Computed values

ZnPt(CN)2 [Cmc21] was studied in DFT-r2SCAN, where its E$_{form}$ equals 0.08 eV per atom.
Within DFT-PBE, BaSb$_2$O$_6$ [P$\bar{3}$1m, trigonal] is found to have an E$_{form}$ of -1.86 eV per atom.